With HSEsol, we obtain for a CaPt2Ga2(100) slab (I4/mmm) (thickness t = 6.1 Å) (remark: doubtful) a near-Fermi-level density of states (DOS, window half-width ≈ 0.2 eV) of 0.268 states/eV per atom.
Calculations on an Y3CuGa2Al3(10-10) slab (P-62m) (thickness t = 6.0 Å) with HSEsol yield a near-Fermi-level density of states (DOS, window half-width ≈ 0.2 eV) of 0.637 states/eV per atom.
Calculations on CaTi2N3 (Immm) with DFT-LDA yield a near-Fermi-level density of states (DOS, window half-width ≈ 0.2 eV) of 0.372 states/eV per atom.
With r2SCAN meta-GGA, we obtain for a (110) film of Nb5Pd4As4 (about 7 Å thick, with Ni for the outermost Pd) a near-Fermi-level density of states (DOS, window half-width ≈ 0.2 eV) of 0.436 states/eV per atom.
Calculations on an Y2PtIn(110) slab (P4/mmm) (thickness t = 7.5 Å) with rMS-RPBEl (remark: doubtful) yield a near-Fermi-level density of states (DOS, window half-width ≈ 0.2 eV) of 0.931 states/eV per atom.
With r2SCAN+SOC, we obtain for a LaNiCuSi2(100) slab (I-4m2) (thickness t = 8.2 Å) a near-Fermi-level density of states (DOS, window half-width ≈ 0.2 eV) of 0.706 states/eV per atom.
With HSE06 hybrid DFT, we obtain for the (101) surface of Hf2TiSi2 (P4/mbm) (11.3 Å film) a near-Fermi-level density of states (DOS, window half-width ≈ 0.2 eV) of 0.558 states/eV per atom.
Calculations on a Ni2Cu(001) slab (I41/amd) (thickness t = 10.5 Å) with r2SCAN+rVV10 yield a near-Fermi-level density of states (DOS, window half-width ≈ 0.2 eV) of 0.902 states/eV per atom and a maximum atom-resolved spin moment of 0.707 μB.
Calculations on the (10-10) surface of TaAu5 (P-62m) (17.1 Å film) with optB88-vdW yield a near-Fermi-level density of states (DOS, window half-width ≈ 0.2 eV) of 0.530 states/eV per atom.
Calculations on an Y2RhSn(100) slab (P21/m) (thickness t = 11.6 Å) with HSE06 hybrid DFT yield a near-Fermi-level density of states (DOS, window half-width ≈ 0.2 eV) of 0.535 states/eV per atom.
With optB88-vdW, we obtain for the (100) surface of Rh3In (Pmmn) (9.0 Å film) a near-Fermi-level density of states (DOS, window half-width ≈ 0.2 eV) of 1.349 states/eV per atom.
With SOGGA, we obtain for a slab model of the (100) surface of LaAg2Zn2 (film thickness ~8 Å, plane indexed on the ordered lattice, Hg replacing the outermost Ag atoms) (remark: doubtful) a near-Fermi-level density of states (DOS, window half-width ≈ 0.2 eV) of 0.663 states/eV per atom.
Calculations on HfNb2VN4 (P3m1) with vdW-DF3-opt1 yield a near-Fermi-level density of states (DOS, window half-width ≈ 0.2 eV) of 0.243 states/eV per atom.
Calculations on Hf3Se (Cmcm) with N12 yield a near-Fermi-level density of states (DOS, window half-width ≈ 0.2 eV) of 0.642 states/eV per atom.
With rVV10, we obtain for Hf2VS6 (R-3) a near-Fermi-level density of states (DOS, window half-width ≈ 0.2 eV) of 0.520 states/eV per atom, a spin polarisation in the vicinity of the Fermi level of 96.59 % and a maximum atom-resolved spin moment of 1.069 μB.
Calculations on a NiZrP2(100) slab (P4/nmm) (thickness t = 5.4 Å) with DFT (PBEsol) yield a near-Fermi-level density of states (DOS, window half-width ≈ 0.2 eV) of 0.656 states/eV per atom.